Calculated properties

HSE06 predicts that Cd substituting for Sb in SnSbAs2 (space group R3m) (1 in 7) (remark: doubtful: it includes the strain energy of another functional's geometry) has a substitution energy of 0.00 eV.